Q: What does HSE06 on r2SCAN geometries give for a Zn atom (bonded to 4 O at 1.91 to 2.09 Å) in low-density a-InGaZnO4 model with ρ = 4.75 g·cm⁻³ (pristine, quenched model 1) (remark: such values missed their lab check; a learned potential made the glass)?
A: The nuclear quadrupole coupling constant C_Q of ⁶⁷Zn is -26.8 MHz.